Compound & Space group & Case & Theory & Result \\
\hline
monoclinic ZrTaW$_{2}$C$_{4}$ & C2/m & under 4.5 GPa pressure & r2SCAN & distance from Ta to its farthest first-shell neighbor 2.274 Å; dilatation ΔV/V -1.374 % \\
ZrTa4Mo & Amm2 & +1.5% biaxial strain in the (010) plane & r2SCAN & distance from Ta to its farthest first-shell neighbor 3.561 Å; out-of-plane strain normal to (010) -1.796 % \\